MnRhP4 (manganese rhodium phosphide) in P2/m, (110) surface, 7.3 Å slab | r2SCAN meta-GGA (remark: doubtful) | near-Fermi-level density of states (DOS, window half-width ≈ 0.2 eV): 0.571 states/eV per atom
Sc3AlN4 (scandium aluminum nitride) in C2/m | GGA-PBEsol | average volume per atom: 10 Å3/atom
BST50 in R3m | revPBE | calculated widest band gap in the vicinity of the Fermi level: 2.148 eV | calculated E_gap (HOMO-LUMO): 2.148 eV [measured: Ba0.5Sr0.5TiO3 (alloy, Pm-3m): optical gap = 3.2 eV (film, spin-coated at 8000 rpm on Si(100), annealed 850 C, reflectance Tauc plot)]
SnHgCO (11-20) in R3m, 3.6 Å slab | SevenNet-0 (machine-learned potential) | γ_surf: 0.4 J/m^2
ZnMgSi2O6 in R3, neutral Si_Mg, 40-site supercell | GGA-PBEsol | average nearest-neighbor outward relaxation at the defect site: 0.078 angstrom | largest displacement magnitude among host-lattice atoms: 0.213 angstrom
intermetallic PdNi3 in P4/mmm, Ag_Pd, 12.5% Ag doping | GGA-PBE (remark: doubtful: the average over energy may be far from the value at the Fermi level itself, and can even change the other way) | spin polarisation near the Fermi level: -64.10 %
rucklidgeite (Bi2PbTe4) | DFT-LDA | calculated Eg (direct): 0.313 eV
ZrGe5N8 in R-3m, neutral Zr_Ge (4-fold site), 28-atom supercell, referenced to the pure elements | AM05 (remark: doubtful: it includes the strain energy of another functional's geometry) | formation energy: -2.6 eV
SnGeO4 (001) in P-42_1m, 18.3 Å slab | GGA-PBEsol | average nearest-neighbor distance: 1.935 angstrom | extent of the slab's atomic coordinates along the surface normal: 16.93 angstrom | shortest interatomic distance d_min: 1.879 angstrom
NbWS4 (niobium tungsten sulfide) in P-6m2, vanadium atom occupying a niobium lattice site, 1 of 4 replaced | PBE+D3(BJ) | substitution energy E_sub: 0.5 eV
Zr3HfC2Si2 in Pm | GGA-PBEsol (remark: doubtful: the cell and its end members may not have kept one structure) | energy relative to the composition-weighted average of Zr2CSi and Hf2CSi in their Pmc21 forms: -0.307 meV per atom
Na2MgSe2 (sodium magnesium selenide) in P-4m2 | PBEsol+D3(BJ) | average volume per atom: 27 Å3/atom
Zr3ScInGa in P3m1 | GGA-PBEsol | near-Fermi-level density of states (DOS, window half-width ≈ 0.4 eV): 1.098 states/eV per atom
Zn5S2Se3 in I-4m2 | GGA-PBE | average volume per atom: 22 Å3/atom
intermetallic NiPt (10-10) in R-3m, 4.7 Å slab | GGA-PBE | net magnetic moment μ: 0.6 μB per atom
SnSSe in C2/m, atomically thin sheet, 2-layer-thick film | PBE+D3(BJ) | energy of cleavage: 0.3 J/m^2